formula & space group & system & method & remark & result & measured \\
\hline
Si/Ge heterojunction grown on Si$_{0.5}$Ge$_{0.5}$(110) & - & - & HSE06 with spin–orbit coupling & - & conduction band step from Si to Ge 0.392 eV; valence band step from Ge to Si -0.819 eV; theoretical band gap of Si 0.975 eV; theoretical band gap of Ge 0.548 eV & the interface of Ge with Si (amorphous): conduction band offset = 0.5 eV (Si's edge is the higher, film, a-Si/a-Ge, from optical gaps and measured zero valence offset); the interface of Si with Ge: valence band offset = 0.17 eV (Ge's edge is the higher, photoemission) \\
InAs/Al$_{0.5625}$Ga$_{0.4375}$As$_{0.25}$Sb$_{0.75}$ heterojunction grown on InP(001) & - & - & HSE06 with spin–orbit coupling & - & conduction band step from InAs to Al$_{0.5625}$Ga$_{0.4375}$As$_{0.25}$Sb$_{0.75}$ 1.16 eV; valence band step from Al$_{0.5625}$Ga$_{0.4375}$As$_{0.25}$Sb$_{0.75}$ to InAs -0.285 eV; theoretical band gap of InAs 0.319 eV; theoretical band gap of Al$_{0.5625}$Ga$_{0.4375}$As$_{0.25}$Sb$_{0.75}$ 1.19 eV & - \\
hafnium aluminum oxide (Hf$_{6}$Al$_{2}$O) & Fm-3m, no. 225 & (100) slab & r2SCAN meta-GGA & - & surface formation energy 1.9 J m-2 & - \\
bcc W(100) deposited on hexagonal CaTa$_{4}$O$_{11}$(10-12) & - & - & r²SCAN+rVV10 & this method failed a lab check: work of separation & work of interfacial separation 2.58 J m-2 & - \\